Simulation summary

PBE+D3(BJ) run on NbWS4 (space group P-6m2), Cl substituting for S (next to 3 W), 1 in 16 finished: substitution energy = 0.82 eV
PET-OMAD-S (machine-learned potential) run on CuTi2 (space group No. 139), Mo_Ti, substitution level 1/18 finished: substitution energy = 0.66 eV
LDA run on ScBSe3 (space group No. 119), Si_B, (001) biaxial strain ε_∥ = -1.5% (ordered-cell indexing), 1 of 5 sublattice sites (remark: doubtful: it includes the strain energy of another functional's geometry) finished: substitution energy = -1.03 eV
LDA run on Hf2CSn MAX phase, In_Sn, substitution level 1/8 (remark: doubtful: it includes the strain energy of another functional's geometry) finished: substitution energy = 0.15 eV
r²SCAN run on Th3YP8 (space group No. 6), Se_P (site 7 of 8), substitution level 1/16 finished: substitution energy = -1.84 eV
r²SCAN run on zinc-blende SiGe (space group F-43m), As substituting for Ge, 1 in 16 finished: substitution energy = 0.69 eV
r²SCAN run on GaInO3 (space group No. 161), Ge_Ga, substitution level 1/8 finished: substitution energy = 2.07 eV
MACE-MPA-0 (machine-learned potential) run on WNbSe2Te2 (space group No. 156), I_Te (site 1 of 4), substitution level 1/12 (remark: doubtful: it includes the strain energy of another functional's geometry) finished: substitution energy = 1.01 eV
rVV10 run on GeSb2STe3 (space group No. 160), Ga_Ge, substitution level 1/4 finished: substitution energy = -0.05 eV
PET-OMAD-S (machine-learned potential) run on In2CuAu3 (space group No. 99), Ag_Au (next to 1 Au, 4 Cu and 5 In), substitution level 1/12 finished: substitution energy = 0.27 eV
SevenNet-l3i5 (machine-learned potential) run on NiPd2RuGe2 (space group No. 115), Fe_Ru, substitution level 1/4 finished: substitution energy = 0.05 eV
LAK run on HfTeSe (space group No. 156), Cl_Se, substitution level 1/9 (remark: doubtful: it includes the strain energy of another functional's geometry) finished: substitution energy = -0.36 eV
revPBE+D3(BJ) run on B1 lithium fluoride, Na_Li, substitution level 1/16 (remark: doubtful: it includes the strain energy of another functional's geometry) finished: substitution energy = 0.88 eV
PET-OMAD-S (machine-learned potential) run on GaNiPdAs (space group No. 31), Ag_Pd, substitution level 1/8 finished: substitution energy = 1.43 eV
SevenNet-l3i5 (machine-learned potential) run on 3C-SiC (space group F-43m), In substituting for Si, 1 in 16 finished: substitution energy = 3.15 eV
PET-OMat-S (machine-learned potential) run on Al6Ag3Co (space group No. 156), Ge_Al (next to 1 Co), substitution level 1/18 finished: substitution energy = 0.69 eV
PBEsol run on Pd2SiGe (space group No. 26), Al_Si, substitution level 1/8 finished: substitution energy = -0.57 eV
SevenNet-0 (machine-learned potential) run on ZnCdO2 (space group No. 156), In_Cd, substitution level 1/9 finished: substitution energy = -1.05 eV
LDA run on HfWS2Te2 (space group No. 156), Bi_Te (next to 3 W), substitution level 1/8 (remark: doubtful: it includes the strain energy of another functional's geometry) finished: substitution energy = 1.22 eV
r²SCAN run on VWNb2O8 (space group No. 10), Se_O (next to 2 Nb and 1 W), substitution level 1/16 (remark: doubtful: it includes the strain energy of another functional's geometry) finished: substitution energy = 5.60 eV
optB88-vdW run on Ta2ScYO8 (space group No. 3), W_Ta (site 1 of 2), substitution level 1/4 (remark: doubtful: it includes the strain energy of another functional's geometry) finished: substitution energy = 3.74 eV
PBE run on Al2GaInN4 (space group No. 160), Sn_In, substitution level 1/4 finished: substitution energy = 0.74 eV
rSCAN run on LiAlS2 (space group R3m), Pb substituting for Al, 1 in 7 (remark: doubtful: it includes the strain energy of another functional's geometry) finished: substitution energy = 2.49 eV
LAK run on TiSiC2 (space group No. 156), Sb_Si (site 1 of 2), substitution level 1/8 (remark: doubtful: it includes the strain energy of another functional's geometry) finished: substitution energy = 2.60 eV
LDA run on ScGaInSb3 (space group No. 107), Zr_In, substitution level 1/5 (remark: doubtful: it includes the strain energy of another functional's geometry) finished: substitution energy = -0.31 eV
PBE+D3(BJ) run on In3GaSe3S (space group P3m1), P substituting for S, 1 in 4 finished: substitution energy = 1.83 eV
r²SCAN run on TaNbAsP (space group Pc), Hf substituting for Nb, 1 in 8 finished: substitution energy = -0.31 eV
PET-OMat-S (machine-learned potential) run on Ni (space group Fm-3m), Zn substituting for Ni, 1 in 27 finished: substitution energy = -0.40 eV
PBE+D3 run on zinc-blende boron nitride, C_N, substitution level 1/27 (remark: doubtful: it includes the strain energy of another functional's geometry) finished: substitution energy = 4.41 eV
PBE run on AlGa5PAs5 (space group No. 6), Fe_Ga (site 1 of 5), substitution level 1/10 (remark: doubtful) finished: substitution energy = 1.75 eV
rVV10 run on SnGe4STe4 (space group No. 8), Bi_Te (site 4 of 4), substitution level 1/12 finished: substitution energy = 0.99 eV
PET-OMAD-S (machine-learned potential) run on tetragonal diplatinum silicide, Bi_Si, substitution level 1/8 (remark: doubtful) finished: substitution energy = 3.46 eV